First-principles data

Formula; Symmetry; System; Functional; Remark; Result
A-type La2O3; -; carbon-for-lanthanum substitution (C(La)), net spin 1 μB at charge -4 and 0 μB at charge -5; DFT (r2SCAN); "the same atoms are lower as another defect; an unsure charge correction; such values missed their lab check"; "relaxation energy (charge -4, from the geometry of charge -5) 0.93 eV; Huang Rhys factor (charge -4, from the geometry of charge -5) 42; effective phonon energy (charge -4, along the -4/-5 configuration coordinate) 17 meV; relaxation energy (charge -5, from the geometry of charge -4) 0.88 eV; Huang Rhys factor (charge -5, from the geometry of charge -4) 31; effective phonon energy (charge -5, along the -4/-5 configuration coordinate) 22 meV"
ZrBr3 adsorbate on D0₂₃-type ZrAl3(110), Al termination; -; -; rev-vdW-DF2; this method missed its lab check on binding energies; "harmonic free energy of adsorption at 10 Pa (200 °C) -1.68 eV; harmonic free energy of adsorption at 10 Pa (300 °C) -1.40 eV; harmonic free energy of adsorption at 10 Pa (400 °C) -1.12 eV"
rutile MgF2; P42/mnm; Sr on Mg's site, in the growth that favours it most, with chemical potentials relative to the elements of -1.17 eV for Sr and 0 eV for Mg; r2SCAN with HSE06 band edges; "not converged with the cell's size; not checked against measurements"; "formation energy with Fermi level at valence band top (charge 0) 1.62 eV; formation energy with Fermi level in mid gap 1.62 eV"
amorphous In-Zn oxide (In:Zn = 5:1); -; "O atom (of a hydroxyl; neighbours In at 2.23 Å (which has 6 O), In at 2.26 Å (5 O), In at 2.28 Å (5 O); H at 0.984 Å; 0.98 Å from the defect) at interstitial H (charge +1; as a hydroxyl; nearest metals In at 2.4 Å, In at 2.6 Å, Zn at 2.8 Å, In at 2.8 Å and In at 2.8 Å)"; LAK ΔSCF on r2SCAN geometries; "a learned potential made the glass; without the cell's charged background, about 0.2 eV higher per unit of positive charge"; core-level O 1s binding-energy shift (relative to its element's mean in the defect-free film) 2.10 eV
GaInO4Zn; P2/m; defect pair of a silicon-for-gallium substitution and a gallium monovacancy (Si(Ga)–V(Ga)), with its cations ordered, net spin 1 μB at charge -1 and 0 μB at charge -2, in a metastable form at charge -1; DD-r2SCAN; "one charge is never the lowest (negative U); such values missed their lab check"; "relaxation energy (charge -1, from the geometry of charge -2) 1.02 eV; Huang Rhys factor (charge -1, from the geometry of charge -2) 37; effective phonon energy (charge -1, along the -1/-2 configuration coordinate) 23 meV; relaxation energy (charge -2, from the geometry of charge -1) 1.32 eV; Huang Rhys factor (charge -2, from the geometry of charge -1) 41; effective phonon energy (charge -2, along the -1/-2 configuration coordinate) 28 meV"
C; Fd-3m; defect pair of a substitutional magnesium dopant and a substitutional nitrogen dopant (Mg(C)–N(C)), in its lowest form at each charge; hybrid DFT (HSE06); -; "transition level above valence band (0/-1) 2.14 eV; pressure coefficient of the transition level's height above the valence band (0/-1) 1 meV/GPa; pressure coefficient of the transition level's depth below the conduction band (0/-1) 4 meV/GPa"
the gas-phase ligand exchange NbF5 + BBr3 → NbBrF4 + BBr2F; -; -; PW6B95-D3(BJ)//ωB97X-D3(BJ); not checked against measurements; activation enthalpy at 298 K (from separated reactants, singlet path) -0.9 kJ/mol
the reaction Ni(CH2CHCH2)* → Ni* + CH2CHCH2* on Al-terminated NiAl(100); -; -; optB88-vdW//rev-vdW-DF2; the same calculation in rev-vdW-DF2 missed its lab check; activation barrier from the adsorbed reactant 0.69 eV
non-crystalline In–Ga–Zn oxide with [In]:[Ga]:[Zn] = 1:1:2; -; "O atom (bonded to 1 In, 1 Ga and 2 Zn; 2.39 Å from the defect) at an O vacancy with one H 3.1 Å away (charge -1; as H on metal; the missing O was bonded to 1 In, 1 Ga and 2 Zn; the metals nearest to the vacant site are In at 1.7 Å, In at 2.1 Å, Zn at 2.2 Å, Ga at 2.7 Å and Zn at 3.2 Å)"; DFT (r2SCAN); "not checked against measurements; a learned potential made the glass; metals trap two of the electrons, and in HSE06 such forms are almost never as stable as charge +1; includes a lasting rearrangement of the glass; without the cell's charged background, about 0.2 eV higher per unit of positive charge; with the core hole its sign may differ"; "initial-state O 1s binding-energy shift (relative to its element's mean in the defect-free film) -0.23 eV; initial-state O 1s binding-energy shift (relative to the same atom without the defect) 0.34 eV"
clean C54 TiSi2(001) surface; -; "surface Si atom (bonded to 2 Si and 4 Ti, and to Ti of the adsorbate; 0.1 Å below the adsorbate-free surface's top heavy atom) beside reacted Ti(NEtMe)4 (split into C9H24N3Ti (on Si and Ti) and C3H8N (on Ti)), coverage 0.64 per nm²"; r2SCAN ΔSCF on r2SCAN+rVV10 geometries; "its lab check passed, but had no case like this; the thin slab distorts; the surface is metastable, as it has a lower form; other products may be lower"; "core-level Si 2p3/2 binding energy (from the Fermi level, calibrated to one measured line) 98.93 eV; core-level Si 2p3/2 binding-energy shift (relative to the substrate's own line) -0.04 eV; initial-state part of the Si 2p3/2 shift (relative to the substrate's own line) 0.04 eV; final-state (screening) part of the Si 2p3/2 shift (relative to the substrate's own line) -0.08 eV"
CH2 adsorbed on Ir(211) precovered with 8.2 CH3 per nm²; -; 1.09 nm² cell; r2SCAN+rVV10//rev-vdW-DF2; "the same calculation in rev-vdW-DF2 missed its lab check on clean surfaces; the layer rearranges into a higher form than its reference, and a lower one may exist"; "formation energy (against CH4(g) and H2(g)) 1.25 eV; change in adsorption energy from the clean surface (positive if weaker) 1.21 eV"
Zn-doped AlP (F-43m, 3.8×10²⁰ cm⁻³, 1.56% of Al sites substituted); -; periodic array of neutral dopants, at the undoped r2SCAN lattice, no spin-orbit coupling; TASK on r2SCAN geometries; not checked against measurements; "Fermi level below the valence band edge 0.078 eV; Fermi level below the conduction band edge 2.502 eV"
O4SnZn2; P4_122; silver interstitial defect (Ag(i)); DD-RSH-CAM; "a lower state may be missing; less sure for a partly filled d or f shell; the host's gap may be too wide; this method missed its lab check"; "transition level above valence band (+2/+1) 1.77 eV; transition level below conduction band (+2/+1) 3.01 eV"
an As vacancy near the interface of pseudomorphic In0.5Al0.5As on In0.5Ga0.5As(001); -; 2.2 Å into the In0.5Al0.5As from interface 1, at a site bonded to 2 Al + 2 In, Fermi level at the VBM of In0.5Ga0.5As, against grey As; hybrid DFT (HSE06); "one site in one model; includes a wider rearrangement of the stack; not checked against measurements"; formation energy (charge -2) 5.36 eV
sphalerite-type CdTe; -; boron-for-cadmium substitution (B(Cd)), in the growth that favours it most, with chemical potentials relative to the elements of 0 eV for B and -1.03 eV for Cd; r2SCAN+rVV10 with HSE06 band edges + a hydrogenic model with r2SCAN's band mass; not checked against measurements; formation energy with Fermi level at valence band top (charge 0) 2.67 eV
Mg diffusion along the Σ3 (111)[1-10] symmetric tilt grain boundary in bcc Mo; -; -; DFT (PBEsol); the same calculation in r2SCAN missed its lab check; segregation energy from its most stable site in bulk Mo (negative if bound) -0.50 eV
indium zinc oxide (amorphous, 1 In per 1 Zn); -; metal atom (of those within 4 Å) whose 1s level changes most at an O vacancy (charge +2); HSE06 on r2SCAN geometries; "such values missed their lab check; a learned potential made the glass; some sites include a lasting rearrangement of the glass"; "size of the quadrupole coupling C_Q of ⁶⁷Zn (mean over 17 sites where that is Zn) 40.0 MHz; size of the quadrupole coupling C_Q of ⁶⁷Zn (lowest of 17 sites where that is Zn) 10.5 MHz; size of the quadrupole coupling C_Q of ⁶⁷Zn (highest of 17 sites where that is Zn) 56.1 MHz; scatter (1σ) of the size of the quadrupole coupling C_Q of ⁶⁷Zn (over 17 sites where that is Zn) 15.9 MHz; size of the quadrupole coupling C_Q of ⁶⁷Zn (mean over the 7 sites where it's bonded to 3 O) 54.3 MHz; size of the quadrupole coupling C_Q of ⁶⁷Zn (mean over the 10 sites where it's bonded to 4 O) 30.1 MHz"
an extra Ge atom in phosphosilicate glass with one P to eight Si; -; charge +2, Fermi level at mid-gap, mean over cells' lowest sites; DFT (r2SCAN); "not checked against measurements; the glass is a bond-switching model"; "solution energy (against bulk Ge) 2.97 eV; solution energy (against a free Ge atom) -0.91 eV"
single boron atom on the (0001) face of rhenium; -; -; r2SCAN+rVV10; this method missed its lab check on barriers; hopping diffusion barrier in the easiest direction 0.515 eV
Cu; Fm-3m; (100) cleavage through a layer of substitutional Mn on Cu sites, 3.92 Mn per nm² or 1 per 4 primitive cells of the plane, neutral cell, cut between atomic planes 1.79 Å apart, with Mn on the relaxed surface after cleaving; DFT (r2SCAN); -; "Bader charge of Mn 0.68 e; shortest Mn-Cu distance 2.543 Å; height of Mn above the outermost host atom 0.24 Å; magnetic moment of Mn 4.13 μB"
(101) surface of α-cristobalite SiO2 with 4.9 Q³ silanols/nm²; -; "band of the Si-O stretch of OH bonded to Si (mixed with the bend of OH bonded to Si; motion of the slab's own bonds; 6 modes per cell) at the reacting site before the step O-SiMe3* + Si2Cl6 → O-Si(SiCl3)Cl2* + SiMe3Cl (earlier: SiMe3(NMe2) binds at O-H and loses NMe2 as HNMe2; SiCl3 = trichlorosilyl), 1.6 nm² cell"; DFT (PBEsol); such values missed their lab check in r2SCAN+rVV10; harmonic wavenumber (intensity-weighted mean) 901 cm-1
hydroxylated MgO(111), with 13.1 bridging OH per nm², after adsorbing 2.2 HCl per nm²; -; removal of one surface atom as MgCl2(g), 0.92 nm² cell; rev-vdW-DF2//r2SCAN+rVV10; "not checked against measurements; an upper bound"; removal energy (at the easiest site found, with any ligands taken from the surface) 4.57 eV
the reaction Ru(C6H6)* → Ru* + C6H6* on Ru(10-11); -; -; harmonic transition-state theory on rev-vdW-DF2; "this method missed its lab check on barriers; an adsorbate's ring lies on the surface, and has nearly left its metal; an earlier saddle may be higher"; "log10 of the forward rate constant in s⁻¹ (200 °C) 10.8; log10 of the forward rate constant in s⁻¹ (300 °C) 11.2; log10 of the forward rate constant in s⁻¹ (400 °C) 11.5"
non-crystalline In–Ga–Zn oxide with [In]:[Ga]:[Zn] = 4:1:1; -; "In atom (neighbours O at 2.09, 2.17, 2.18, 2.20, 2.24 and 2.30 Å; nearest metal Ga at 3.13 Å), defect-free, quenched sample 5"; LAK ΔSCF on r2SCAN geometries; "not checked against measurements; a learned potential made the glass"; core-level In 3d binding-energy shift (relative to its element's mean in the defect-free film) 0.09 eV
cubic ZnS (F-43m) with I on 3.12% of the S sites (8.0×10²⁰ cm⁻³); -; periodic array of neutral dopants, at the undoped r2SCAN lattice, no spin-orbit coupling; TASK on r2SCAN geometries; "the same calculation in HSE06 missed its lab check; the mass is rough, as the band is strongly mixed; the sampled k-points may miss some valleys"; "optical effective mass of the electrons 0.464 m_e; unscreened plasma energy 1.54 eV"
SiCl2I* → SiClI* + Cl* on Co/Si-terminated CoSi2(110); -; -; rev-vdW-DF2; not checked against measurements; reaction energy (each species adsorbed separately) 0.13 eV
clean Rh(111); -; ordered monolayer of the carboxylic acid C13H23F3O2 (R-COOH → RCOO* + ½ H2, R = 12,12,12-trifluorododecyl); BEEF-vdW on rev-vdW-DF2 geometries; "not checked against measurements; a small difference, which magnifies errors"; "reaction energy per added molecule (on going from 3.22 to 4.02 per nm², negative if favourable) -1.7 eV; reaction energy per added molecule (on going from 4.02 to 4.60 per nm², negative if favourable) -0.9 eV"
Si2Ta; P6_222; free-standing [10-10] nanowire (d = 0.45 nm), 9 atoms per repeat, as Ta3Si6; PBEsol on rescaled r2SCAN geometries; "not checked against measurements; partly reconstructed from the ideal cut"; "excess energy over the bulk crystal (0 K) 1.919 eV/atom; excess energy per nominal surface area (0 K) 2.39 J/m²"
Si; Fd-3m; V on Si's site at the intrinsic stacking fault on (111), charge +1; DFT (r2SCAN); "the charge may not stay on the guest; the cell has no gap, so the charge may not stay on the guest"; "Bader charge of V (on the site nearest the fault plane) 0.94 e; distance from V to its nearest atom (on the site nearest the fault plane) 2.449 Å; Bader charge of V (far from the fault) 0.92 e; distance from V to its nearest atom (far from the fault) 2.438 Å"
amorphous Si28B6P4O75 (BPSG, 3 B : 2 P : 14 Si); -; reaction P=O + HCl → P(Cl)-OH of one molecule with one P=O bond, lowest found in a search over such bonds; r2SCAN+rVV10; "this method missed its lab check on reaction energies; the glass is a bond-switching model"; reaction energy (from the free gas and the empty glass, negative if favourable) 0.26 eV
Te-doped AlP (F-43m, 7.6×10²⁰ cm⁻³, 3.12% of P sites substituted); -; periodic array of neutral dopants, at the undoped r2SCAN lattice, no spin-orbit coupling; HSE06 on r2SCAN geometries; not checked against measurements; Fermi level above the conduction band edge (undoped host with as many electrons in jellium) 0.369 eV
the first intermediate in the aqueous cleavage of the Si-O bond of Si(OH)F2-OSiH3 (a cluster model of SiO2) by F⁻; -; "4 further explicit waters, etchant at 1 mol/L, associative path; at this point: adduct"; B3LYP-D4/C-PCM; -; Si-O distance (bond to the leaving group) 1.662 Å